Simulation summary

Crystal	Symmetry	System	Method	Remark	Result
TaWO4	Cmmm	(100) surface, 3.5 Å film	DFT-PBEsol	-	DOS within ~0.2 eV of EF 0.611 states/eV per atom
corundum V2O3	R-3c, no. 167	(0001) surface, t_film = 9.5 Å	DFT-PBEsol	-	DOS within ~0.2 eV of EF 0.606 states/eV per atom; spin polarization around the Fermi energy 28.86 %
WCrSi4	Cmmm	(100) surface, 9.0 Å film	DFT-PBEsol	doubtful	DOS within ~0.2 eV of EF 0.646 states/eV per atom
silver indium selenide (AgInSe2)	P4/nmm, no. 129	-	DFT-PBE	-	DOS within ~0.2 eV of EF 0.289 states/eV per atom
NiCu3 intermetallic	C2/m, no. 12	-	DFT-PBEsol	-	DOS within ~0.2 eV of EF 0.516 states/eV per atom; average Fermi velocity 5.075 10⁵ m/s
Co2AsI	P-6m2, no. 187	(11-20) surface, t_film = 7.2 Å	BLYP	-	DOS within ~0.2 eV of EF 1.224 states/eV per atom
ThCr2Si2-type SrCo2P2	I4/mmm, no. 139	(101) surface, t_film = 3.5 Å	DFT (LDA)	doubtful	DOS within ~0.2 eV of EF 0.897 states/eV per atom; spin polarization around the Fermi energy -19.44 %
MoAg intermetallic	P21/m, no. 11	-	DFT-PBEsol	-	DOS within ~0.2 eV of EF 0.527 states/eV per atom